Calculated properties

Compound; Case; Functional; Remark; Result
substrate-free ZrO2 film with a thickness of 6 cation layers, cut parallel to the (001) plane of the polar Pca21 crystal; polar axis c, 1×2 cell, with 2 × (OH⁻ added on the positive face and H⁺ added on the negative face), doped with 1 Ce for Zr per 53 Å² cell, dopants in the middle layers; LDA on r2SCAN+rVV10 geometries; "not checked against measurements; sensitive to the arrangement of H; its sign can depend on which middle layer the dopants took"; vacuum-level step change ΔΔE_vac (doped minus undoped, positive minus negative side of the polarisation) 0.20 eV
a free-standing (101) film of 6 cation layers cut from tetragonal (P42/nmc) Hf0.5Zr0.5O2; indexed on a 3.6 × 3.6 × 5.2 Å cell, Hf and Zr in alternate planes, with 2 H2O taken up on each face, doped with 1 Sr for Hf and 1 O vacancy per 45 Å² cell, dopants in the outermost cation layer at the face with the higher vacuum level before doping; LDA on r2SCAN+rVV10 geometries; "not checked against measurements; sensitive to the arrangement of H"; doping-induced change in the vacuum-level step (face with the higher undoped vacuum level minus face with the lower) -1.59 eV